{"compound": "Rh (rhodium)", "space_group": "Fm3̄m, no. 225", "system": "cleavage along a (111) plane decorated with N interstitials, nitrogen sheet concentration 4.0/nm², equivalent to 1 in every 4 primitive planar cells, neutral supercell, split at an interlayer distance of 2.19 Å", "method": "r2SCAN+rVV10 on r2SCAN geometries", "remark": "not checked against measurements", "change in the relaxed work of separation per N atom (its segregation energy from the crystal to the new surface, negative if it embrittles) [eV]": -2.16, "relative change in the relaxed work of separation (from the pure crystal's) [%]": -26.0, "relaxed work of separation (both faces together) [J/m²]": 3.94}
{"compound": "Ru (ruthenium)", "space_group": "P6₃/mmc, no. 194", "system": "cleavage along a (0001) plane decorated with N interstitials, nitrogen sheet concentration 3.95/nm², equivalent to 1 in every 4 primitive planar cells, neutral supercell, split at an interlayer distance of 2.13 Å", "method": "RPBE on rescaled r2SCAN geometries", "remark": "not checked against measurements", "change in the relaxed work of separation per N atom (its segregation energy from the crystal to the new surface, negative if it embrittles) [eV]": -2.92, "relative change in the relaxed work of separation (from the pure crystal's) [%]": -37.1, "relaxed work of separation (both faces together) [J/m²]": 3.06}